{"formula": "ScBN₂", "sg": "No. 166", "xc": "DFT (r2SCAN)", "magnetic moment [Bohr magnetons per atom]": 0.00}